Calculations on TlBiSi2O6 in C2/c with hybrid DFT (HSE06) yield a calculated direct band gap of 4.15 eV.